Calculated properties

crystal & symmetry & method & bulk modulus K [GPa] & expt. \\
\hline
CaNiAg4 & P-6m2, #187 & DFT-PBEsol & 93 & - \\
BaAlF6 & Fm-3m & SevenNet-l3i5 (machine-learned potential) & 52 & - \\
In3Al3P5Sb & Cm & PET-OMat-S (machine-learned potential) & 63 & - \\
Ni4Au & C2/m, #12 & PET-OMat-S (machine-learned potential) & 183 & - \\
HfNiGe2 & P4/nmm, #129 & PET-OMat-S (machine-learned potential) & 127 & - \\
TlAlPAs & R3m, #160 & DFT (LDA) & 68 & - \\
PbTe3 & P4/mmm, #123 & DFT-PBEsol & 50 & - \\
BaPdLiGa & R3m, #160 & DFT-HSE06 & 40 & - \\
Ag2In2SeS3 & C2, #5 & DFT-PBEsol & 60 & - \\
Y2PtTe & R-3m, #166 & DFT-PBEsol & 73 & - \\
indium vanadate & Cmcm, #63 & DFT-r2SCAN & 88 & bulk modulus 69 GPa (CrVO4-type) \\
CuGaSTe & I212121 & DFT-r2SCAN & 67 & - \\
Ag2ScPd2 & C2/m, #12 & PET-MAD-S 1.6 (machine-learned potential) & 114 & - \\
Hf4ZnGeC2 & P-6m2, #187 & PET-OMAD-S (machine-learned potential) & 137 & - \\
InGa2AlP4 & I-4 & PET-OMAD-S (machine-learned potential) & 76 & - \\
Cu2HgIn2SeS4 & Cm & PET-OMAD-S (machine-learned potential) & 66 & - \\